Simulation summary

The (010) surface of HfSb2 [Pnnm] (11.2 Å film) was studied in MACE-MPA-0 (machine-learned potential), where its surface energy γ equals 0.63 J/m^2. Al2In2NP3(11-20) [P3m1, #156] (9.6 Å film) was studied in LDA (remark: doubtful: it includes the strain energy of another functional's geometry), where its surface energy γ equals 0.76 J/m^2. Within r²SCAN, BaMg2O8P2(10-11) [P-3, #147] (12.0 Å film) is found to have an ionisation energy of 6.57 eV. A 2D form of I6Li2Te [R-3, #148] (1 layer) was studied in HSE12s (remark: doubtful), where its CBM effective mass equals 0.67 m0. Within LDA, a V_Ta⁰ center in a sheet of Se6TaZr2 (36-atom cell, from the pure elements) (remark: doubtful: it includes the strain energy of another functional's geometry) is found to have a defect formation enthalpy ΔH_f of 3.45 eV. Within r²SCAN, Br2HK [P6_3/mmc, #194] is found to have an atomic volume of 36.4 Å³ per atom. The (101) surface of RhIn2 [I4/mcm] (8.6 Å film) was studied in GGA-PBEsol, where its workfunction equals 4.44 eV. Within r²SCAN, the (10-10) surface of Ga6SbAs5 [P31m] (18.2 Å film) is found to have a mean nearest-neighbour (NN) spacing of 2.456 Å, a film thickness (nucleus to nucleus) of 16.71 Å and a shortest nearest-neighbor distance of 2.388 Å. MgN2Ta(101) [I4_1/amd, #141] (3.8 Å film) was studied in r2SCAN+SOC, where its ionisation energy equals 3.17 eV. Cu4GaTe5 [R3m, #160] was studied in r2SCAN+SOC (remark: doubtful: it includes the strain energy of another functional's geometry), where its ΔH_f equals -0.14 eV/atom. Within SOGGA, a Sr_Ba center in BaGa6Mg2 [Immm, #71] (1 in 4) is found to have a density of electronic states g(E) within roughly 0.4 eV on either side of the Fermi level of 0.329 states/eV per atom. Within r²SCAN, a V_P⁰ center (site 4 of 8) in AlGaIn6P8 [R3m, #160] (48-atom cell, from the pure elements) is found to have a defect formation enthalpy ΔH_f of 3.99 eV. Within HSE03, a 2D form of GaInS2 [Cm, #8] (1 layer) (remark: doubtful) is found to have an ionisation energy of 5.93 eV. Within GGA-PBEsol, CoCu2Ni(11-20) [R3m, #160] (3.7 Å film) is found to have a magnetization M of 0.62 Bohr magnetons per atom. Within r2SCAN+rVV10, a V_O⁰ center in a sheet of CaCl2O2Pb2 (35-atom cell) is found to have an electron affinity (EA) of 2.99 eV. Within r2SCAN+rVV10, Hf3Ni2Si4 [C2/m] is found to have a density of electronic states g(E) within roughly 0.4 eV on either side of the Fermi level of 0.340 states/eV per atom. A slab model of the (001) surface of NiSiW (about 10 Å thick (on the ordered crystal's own axes)) was studied in GGA-PBEsol, where its workfunction equals 4.62 eV. A Mn_Ir center in CoIrZnZr [F-43m, #216] (1 in 8) was studied in GGA-PBEsol, where its density of electronic states g(E) within roughly 0.4 eV on either side of the Fermi level equals 0.484 states/eV per atom, its spin polarization around the Fermi energy equals -19.02 %, its net spin magnetisation per cell equals 1.575 Bohr magnetons and its maximum spin magnetic moment on a single atom equals 1.723 Bohr magnetons. Within LDA, Pb8Te(001) [I4/mmm, #139] (5.0 Å film) (remark: doubtful) is found to have a workfunction of 4.01 eV. Within r²SCAN, HfPdRhSn(110) [F-43m, #216] (6.9 Å film) is found to have a mean nearest-neighbour (NN) spacing of 2.720 Å, a film thickness (nucleus to nucleus) of 4.869 Å and a shortest nearest-neighbor distance of 2.657 Å. HfTaNb [P4/nmm] was studied in r²SCAN, where its unit-cell parameter a equals 3.327 Å, its unit-cell edge length c equals 10.52 Å, its theoretical density equals 12.90 g/cm³, its mean nearest-neighbour (NN) spacing equals 2.880 Å and its average distance from Ta to its 13 nearest neighbors equals 3.057 Å. Cu3Ga6La2(10-10) [P-62m, #189] (19.7 Å film) was studied in HISS, where its calculated bandgap energy equals 0.00 eV. Within r²SCAN, CaPd2SiP [I4mm] is found to have a frequency of the lowest Γ-point optical mode (negative values denote imaginary frequencies) of 88.93 cm-1. PtTa5W4(110) [P4/mmm, #123] (9.1 Å film) was studied in r2SCAN+SOC, where its calculated bandgap energy equals 0.00 eV. Within MS-PBEl, an In_Ag center in Ag4MgY3 [P4/mmm, #123] (1 in 16) is found to have a density of electronic states g(E) within roughly 0.4 eV on either side of the Fermi level of 0.660 states/eV per atom. NTi2Zn MAX phase was studied in EV93, where its density of electronic states g(E) within roughly 0.4 eV on either side of the Fermi level equals 0.531 states/eV per atom. CrGaTa [C2/m, #12] was studied in r²SCAN, where its unit-cell parameter a equals 8.533 Å, its b equals 5.036 Å and its unit-cell edge length c equals 4.878 Å. The (010) surface of In3Ga2P4Sb [Cm] (4.1 Å film) was studied in TM, where its electron affinity (EA) equals 3.58 eV. MgCu2Zn4 [R-3m] was studied in GGA-PBEsol, where its density of electronic states g(E) within roughly 0.2 eV on either side of the Fermi level equals 0.191 states/eV per atom, its Hill shear modulus equals 25.35 GPa, its Young's modulus (Voigt–Reuss–Hill average) equals 68.96 GPa, its c11 equals 192.6 GPa, its c12 equals 72.46 GPa and its c13 equals 37.92 GPa. Al8As8GaInSb2 [Pm, #6] was studied in HSE, where its theoretical density equals 4.197 g/cm³, its mean nearest-neighbour (NN) spacing equals 2.484 Å, its unit-cell parameter a equals 7.124 Å, its b equals 4.110 Å, its unit-cell edge length c equals 16.97 Å and its lattice angle β of the conventional cell equals 98.08 °. Within PET-OMat-S (machine-learned potential), MgNi3 [P-4m2, #115] is found to have a ΔH_f of -0.11 eV/atom. Within HSE12s, Ag substituting for Ti in β-Ti3Au [Pm-3n] (1 in 24) is found to have a density of electronic states g(E) within roughly 0.4 eV on either side of the Fermi level of 0.667 states/eV per atom.